Calculated properties

* Ti2TaWN2 [P4mm]: r²SCAN theoretical band gap 0.0 eV
* Na4ICl3 [Pm-3m]: GGA-PBEsol theoretical band gap 4.4 eV
* KYTe2 [R-3m]: LDA theoretical band gap 1.0 eV
* β-PbO2 [P42/mnm]: LDA theoretical band gap 0.0 eV [measured: optical gap 1.7 eV (β)]